First-principles data

- ordered Sr0.5Ca0.5Te (R3m): MS0 mean atomic volume 35.8 Å³/atom
- Co1 Cu1 Ti1 W1 (Pmmm), -1% uniaxial strain along [001]: HSE06 hybrid DFT computed energy band gap 0.00 eV